Simulation summary

crystal, symmetry, theory, calculated Eg [eV]
Sr-Ni-Au-In compound Sr2NiAuIn4, #38, r2SCAN, 0.00